Simulation summary

## antimony-doped P6₃mc ZnO with 1.39% substitution on the zinc sublattice (5.9×10²⁰ dopant atoms/cm³), regular array of uncharged dopant atoms, r2SCAN-optimized cell of the undoped host, site point group 3m, spin-orbit effects omitted
LAK on r2SCAN geometries results
remark: not checked against measurements; another form is close in energy, and other methods may prefer it
ΔEV on doping (host-core aligned): -0.008 eV
Bloch spectral weight of the VB edge: 96 %
percentage contribution of antimony to the valence band maximum (VBM): 0.0 %
ΔEC on doping (host-core aligned): 0.295 eV
spectral weight retained by the conduction band edge: 72 %
CBM weight on Sb: 9.0 %

## TiO2 in the rutile structure with Si occupying 1 of the Ti sites in 16 formula units, stress-free, space group Fmm2, the ideal rutile cell's axes a ≤ b, single domain at 0 K and fixed strain
DFT (PBEsol) results
remark: the same calculation in r2SCAN+rVV10 missed its lab check; a very soft mode makes the permittivity uncertain along one axis; functionals disagree on whether it's polar; the cell is polar, so this may be a frozen ferroelectric's response; undoped rutile TiO2 comes out much too soft
mean static dielectric constant ε0: 297
static dielectric constant ε0 in the a direction: 174
static κ along the b axis: 174
c-axis static κ: 540

## Ag substituting for one Al atom at a depth of 4.7 Å in Al-terminated θ-CuAl2(001)
BEEF-vdW on rescaled rev-vdW-DF2 geometries results
remark: the same calculation in rev-vdW-DF2 missed its lab check on pure metals
E_sub (Ag replacing Al, solid Ag and Al as references): 0.48 eV

## 180° domain wall on (010) in ferroelectric orthorhombic Pca2_1 HfO2 with Al substituted for Hf at the wall, with the tetragonal pattern reversed and the polar layers in register, which is locally Pbca, at -2% biaxial strain across the polar axis, charge -1, defect at (0, 0, 0) of the non-polar parent's cell, one defect per 52 Å² of wall
HSE06 on r2SCAN+rVV10 geometries results
remark: not checked against measurements; uncorrected for its images' field, which can attract the wall
defect–domain-wall binding energy (positive = attractive): 0.021 eV
absolute energy difference between the two domains: 0.000 eV